Computed values

Compound & Space group & Case & Functional & Mean distance to the nearest neighbour [Å] & Distance between the film's outermost nuclei [Å] & Shortest distance between two atoms [Å] \\
\hline
Mo$_2$Rh$_2$Pt$_5$ & C2/m & (100) surface, 12.4 Å thick film & DFT (r2SCAN) & 2.666 & 10.88 & 2.593 \\
La$_2$Pd$_2$O$_5$ & P4$_2$/m & (101) surface, 8.5 Å thick film & hybrid DFT (HSE06) & 2.084 & 7.646 & 1.935 \\